{"compound": "Ag2Ga", "space_group": "P-62m", "method": "MS2", "mass density [g/cm3]": 9.70, "DOS at the Fermi level [per eV per atom]": 0.29}
{"compound": "Na5AuO3", "space_group": "C2/m, monoclinic", "method": "the study of doping limits (r2SCAN, against HSE06's band edges)", "n-type pinning energy below the CBM [eV]": 1.33, "p-type Fermi-level pinning energy above the valence-band maximum [eV]": 0.20}
{"compound": "Mg2RuGa", "space_group": "P6_3/mmc, hexagonal", "method": "r2SCAN", "magnetization M [μB per atom]": 0.00}
{"compound": "Mo2FeB2", "space_group": "P4/mbm, tetragonal", "system": "(201) facet", "method": "r2SCAN", "remark": "on (201), with the saddle 0.07 eV below the gas", "activation barrier Ea for dissociative adsorption of H2O(g) calculated with the r2SCAN functional [eV]": 0.00}